Calculated properties

Compound & Space group & System & Method & Volume [Å³/atom] \\
\hline
IrTeS₂ & C2/m, #12 & - & GGA-PBEsol & 21.0 \\
Y₂Ag₂Se₃S & Cm, #8 & at 2 GPa & GGA-PBEsol & 23.1 \\
Sc₄Se₃STe₂ & C2, #5 & - & LDA & 24.6 \\
Heusler TiCo₂Al & - & - & r²SCAN & 12.2 \\
ScAlGe & Cmcm, #63 & - & r²SCAN & 17.9 \\
MoSi2-type Au2Al & I4/mmm & -0.8% uniaxial strain along [110] & EAM (force field) & 17.4 \\
AlGaP₂ & P-4m2, #115 & (4,4) superlattice & GFN1-xTB (tight binding) & 21.9 \\
Ga3Al & Pm-3m & - & LDA & 16.6 \\